[HSE06] monoclinic arsenic triselenide (space group P21/c, monoclinic), ruthenium in an interstitial position (remark: a lower state may be missing; less sure for a partly filled d or f shell; this method missed its lab check): transition level above valence band (0/-2) = 1.43 eV, transition level below conduction band (0/-2) = 0.63 eV
[r²SCAN+rVV10 + SOC] nickel adatom on free-standing single-layer phosphorene (remark: the same atoms are lower as another defect; such values missed their lab check): transition level above valence band (0/-1) = 1.63 eV, transition level below conduction band (0/-1) = -0.60 eV, transition level relative to the vacuum level (0/-1) = -3.56 eV
[HSEsol] MgO (space group Fm-3m), interstitial H next to interstitial H, in its lowest form at each charge (remark: the pair may not be bound; not checked against measurements): transition level above valence band (0/-2) = 6.17 eV, pressure coefficient of the transition level's height above the valence band (0/-2) = 32 meV/GPa, pressure coefficient of the transition level's depth below the conduction band (0/-2) = 31 meV/GPa
[HSE06] diamond cubic Si (space group Fd-3m), interstitial F, in its lowest form at each charge: transition level above valence band (+1/-1) = 0.81 eV, pressure coefficient of the transition level's height above the valence band (+1/-1) = -26 meV/GPa, pressure coefficient of the transition level's depth below the conduction band (+1/-1) = 8 meV/GPa
[r²SCAN with HSE06 band edges] HfSiO4 (space group I41/amd), Ti on Si's site (remark: less sure for a partly filled d or f shell; the host's gap may be too narrow; this method missed its lab check): transition level above valence band (0/-1) = 5.73 eV, transition level below conduction band (0/-1) = 1.52 eV
[r2SCAN] 4H-silicon carbide (space group P63mc, hexagonal), phosphorus substitutional on silicon complexed with hydrogen in an interstitial position, on the hexagonal site of Si, net spin 1 μB at charge +1 and 0 μB at charge 0, in a metastable form at charge +1 (remark: one charge is never the lowest (negative U); this method missed its lab check): transition level above valence band (+1/0) = 0.29 eV, transition level below conduction band (+1/0) = 2.32 eV
[HSE06 + a hydrogenic model with r²SCAN's band mass] zinc-blende gallium arsenide (space group F-43m, cubic), silicon substitutional on gallium (remark: spin-orbit coupling matters here, and is left out; not converged with the cell's size; this method missed its lab check): transition level above valence band (+1/0) = 1.36 eV, transition level below conduction band (+1/0) = 0.00 eV [lab value: GaAs (F-43m): defect level below the conduction band = 5.84 meV (for Si, donor), defect level below the conduction band = 0.0059 eV (for Si, donor)]
[HSE06] diamond (carbon), substitutional molybdenum atom (remark: less sure for a partly filled d or f shell; the host's gap may be too narrow): transition level above valence band (+1/0) = 0.76 eV, transition level below conduction band (+1/0) = 4.54 eV
[DD-PBE0 on r²SCAN geometries] one Mo interstitial in phosphorus-doped silica glass with one P per eight Si, mean over cells' lowest sites (remark: not checked against measurements; the glass is a bond-switching model): transition level above valence band (+3/+2) = 2.92 eV
[dielectric-dependent range-separated hybrid r²SCAN] osmium atom replacing tungsten in a free-standing 2H-WS2 monolayer (remark: such values missed their lab check): transition level above valence band (0/-1) = 2.63 eV, transition level below conduction band (0/-1) = 0.30 eV, transition level relative to the vacuum level (0/-1) = -3.80 eV
[DD-RSH-CAM] GeAsSe (space group Pnna, orthorhombic), boron in an interstitial position (remark: a charge may not be stable; a lower state may be missing; the guest may have taken a host atom's site; this method missed its lab check): transition level above valence band (+3/+1) = 0.21 eV, transition level below conduction band (+3/+1) = 2.27 eV
[r2SCAN] zinc-blende Si0.5Ge0.5, zinc in an interstitial position, an ordered alloy, net spin 0 μB at charge +2 and 1 μB at charge +1 (remark: one charge would lose its carrier to a band; this method missed its lab check): transition level above valence band (+2/+1) = -0.12 eV, transition level below conduction band (+2/+1) = 0.89 eV
[DD-r²SCAN] monoclinic ZrO2 (space group P21/c), Ru on Zr's site, net spin 0 μB at charge -2 and 1 μB at charge -3 (remark: one charge is never the lowest (negative U)): transition level above valence band (-2/-3) = 5.37 eV, transition level below conduction band (-2/-3) = 0.64 eV
[HSE06] rutile germanium dioxide, nitrogen substitutional on oxygen complexed with hydrogen in an interstitial position, in its lowest form at each charge (remark: not checked against measurements): transition level above valence band (+1/0) = 0.39 eV, pressure coefficient of the transition level's height above the valence band (+1/0) = -11 meV/GPa, pressure coefficient of the transition level's depth below the conduction band (+1/0) = 64 meV/GPa
[HSE06] palladium atom replacing tungsten in a free-standing 2H-WSe2 monolayer (remark: such values missed their lab check): transition level above valence band (-1/-2) = 2.29 eV, transition level below conduction band (-1/-2) = -0.21 eV, transition level relative to the vacuum level (-1/-2) = -3.19 eV
[G0W0@r²SCAN + r²SCAN+rVV10 relaxation energies] rhombohedral Bi2Te3 (space group R-3m), interstitial H (remark: a lower state may be missing; spin-orbit coupling matters here, and is left out; not converged with the cell's size; not checked against measurements): transition level above valence band (+1/-1) = 0.62 eV